Compound & Symmetry & System & Theory & Remark & Result \\
\hline
MoWBSi & P3m1 & on the lattice of WMoCSi & r2SCAN meta-GGA & - & ρ$_{0λ}$ within the basal plane 10.06 10⁻¹⁶ Ω m²; c-axis resistivity–mean free path product 5.918 10⁻¹⁶ Ω m² \\
HfSiC$_{2}$ & P$\bar{4}$m2 & +1.5% biaxial strain in the (001) plane & PBE0 & doubtful: the step to a band edge, which was taken from another method's bands, may not hold here & calculated energy band gap 1.34 eV \\